With r2SCAN+rVV10, we obtain for the reaction O-H* + SiH2I2 → O-SiH2I* + HI on amorphous SiO2 film surface with an areal OH density of 4.1/nm² (surface cell area 1.45 nm²) (remark: one patch of a glass that a learned potential made; the slab has a lower form) a d_Si-O (new bond, product state) of 1.66 Å and a d_H-O (new bond, product state) of 0.97 Å.